Computed values

HSE06 run on VAu3Cu2 (space group P4/mmm) (remark: not the ground state; doubtful) finished: volume = 14.9 Å³/atom
HSE06 run on Y₆C₃Se₂S (space group C2/m), P = 1.5 GPa finished: theoretical smallest direct gap = 0.771 eV
MACE-MPA-0 (machine-learned potential) run on MgPb₃O₄ (space group P4̄3m) finished: lowest optical phonon at the zone centre (negative if imaginary) = -66.73 cm⁻¹
r²SCAN run on AgHfNbO5 (space group C2/c) finished: mean distance from Nb to its 4 nearest neighbours = 1.847 Å